First-principles data

[r2SCAN+rVV10] Mo(110), with half a layer of O in threefold hollows (2×1), Cl atom (bonded to 3 Mo of the surface) of adsorbed atomic Cl, coverage 0.89 per nm²: shortest Cl–Mo bond length to the surface = 2.47 Å, longest Cl–Mo(surf) bond length = 2.65 Å, Δz above the uppermost heavy atom of the adsorbate-free surface = 0.8 Å